DFT results

With RPBE on rescaled r2SCAN geometries, we obtain for the pair formed by an off-center F_Rh substitutional defect and an interstitial C atom in Rh (Fm-3m, cubic) (108-site cell, pair separation 4.62 Å, no common host neighbours, C with 6 and F with 3 Rh neighbours) (remark: not checked against measurements; may include binding to the vacancy beside F) a binding energy (positive for attraction) of 0.036 eV. Calculations on the Mn–Mn solute pair (both atoms on Al lattice sites) in RuAl (Pm-3m, cubic) (CsCl-type structure, 108-site supercell, pair separation 4.23 Å (ideal site separation 4.22 Å), 2 shared host neighbours, antiparallel moments) with RPBE on rescaled r2SCAN geometries (remark: not checked against measurements; the lone Mn would take another site where the host is poor in Ru) yield a binding energy (positive for attraction) of 0.002 eV. Calculations on one Nb atom on a free-standing 1H-WSe2 sheet with a WSe3 vacancy complex cut from the top side, three Se neighbours of the missing W being absent with r2SCAN+rVV10 (remark: this method missed its lab check) yield an adsorption energy at the most stable site, relative to the isolated atom (positive = bound) of 8.26 eV, an energy relative to bulk Nb at its deepest site of -1.50 eV and a relative energy of the deepest site (zero: adatom on pristine sheet) of -6.56 eV. Calculations on the substitutional-interstitial Ta-O pair (Ta on the Ru site) in Ru (P63/mmc, hexagonal) (supercell, N_sites = 96) with RPBE on rescaled r2SCAN geometries (remark: not checked against measurements) yield a binding energy of the lowest-energy configuration found (positive = attractive) of 0.560 eV. With r2SCAN, we obtain for the substitutional-interstitial Cl-N pair (Cl on the Mo site) in Mo (Im-3m, cubic) (supercell of 108 sites, d_pair = 2.78 Å, no host neighbors in common, CN(N–Mo) = 5) (remark: not checked against measurements; the interaction reaches far, so further shells and periodic images may matter) a binding energy (positive for attraction) of 0.877 eV. With RPBE on rescaled r2SCAN geometries, we obtain for the Si-O complex (substitutional Si and off-center substitutional O on two Ir sites) in Ir (Fm-3m, cubic) (cell with 108 lattice sites, actual separation 4.26 Å, nominal site separation 4.72 Å, 1 bridging host atom, O 3-fold coordinated to Ir) (remark: the same calculation in r2SCAN missed its lab check on indium's pairs in Cu and Ag; may include binding to the vacancy beside O; the interaction reaches far, so further shells and periodic images may matter) a binding energy (positive for attraction) of 0.103 eV. With r2SCAN+rVV10, we obtain for one V atom on a free-standing octahedral (1T) ZrS2 monolayer missing one S atom from the upper face and a nearest S atom from the lower face (remark: this method missed its lab check; includes a lasting relaxation of the sheet; the empty opening is metastable) an adsorption energy at the most stable site, relative to the isolated atom (positive = bound) of 3.90 eV, a penetration transition-state energy vs. free atom of -2.72 eV, an energy relative to bulk V at its deepest site of 1.01 eV, an energy of the penetration transition state referenced to bulk V of 2.19 eV, a relative energy of the deepest site (zero: adatom on pristine sheet) of -0.14 eV and a saddle-point energy for permeation through the sheet, relative to an adatom on the pristine sheet of 1.04 eV. Calculations on the Co-P pair (Co on Cu's site and P on Cu's site) in Cu (Fm-3m) (108-site supercell, 3.59 Å apart, on lattice sites 3.57 Å apart, sharing 4 host neighbours) with RPBE on rescaled r2SCAN geometries (remark: the same calculation in r2SCAN missed its lab check on indium's pairs in Cu and Ag) yield a binding energy (positive for attraction) of -0.031 eV.